Simulation summary

compound	case	functional	remark	result
amorphous InGaZnO4	O atom (bonded to 2 In and 1 Ga; 1.51 Å from the defect) at an O vacancy holding two H (charge +2; as one H on metal and a hydroxyl; the missing O was bonded to 2 In and 1 Zn; nearest metals In at 2.0 Å, In at 2.3 Å, Zn at 2.7 Å, Ga at 3.4 Å and Ga at 3.6 Å)	r²SCAN	such values missed their lab check; a learned potential made the glass; the structure isn't a minimum in HSE06	quadrupole coupling C_Q of ¹⁷O -3.01 MHz; field-gradient asymmetry η 0.66
amorphous SiO2 with 4.1 OH per nm²	C atom (in C5H13O2Si; bonded to 2 H, C and Si) of the adsorbed product of the step O-H* + Si(nPr)(OMe)3 → O-Si(nPr)(OMe)2* + MeOH, coverage 0.69 per nm²	r2SCAN+rVV10	one small patch, and a learned potential made the glass; the surface is metastable, as it has a lower form; the product may have lower forms	bond length C-H 1.10 Å; bond length C-C 1.54 Å; bond length C-Si 1.84 Å; height above the adsorbate-free surface's top heavy atom 2.2 Å
amorphous HfO2 with 6.7 OH per nm²	C atom (in C5H9O2; bonded to 3 H and C; one of 3 alike) of reacted tBuCOOH (split into C5H9O2 (on Hf) and H (on O)), coverage 0.84 per nm²	PBEsol ΔSCF on r2SCAN+rVV10 geometries	its lab check passed, but had no case like this; one small patch, and a learned potential made the glass; other products may be lower	core-level C 1s binding energy (from the vacuum level of the adsorbate-free surface, calibrated to one measured line) 289.85 eV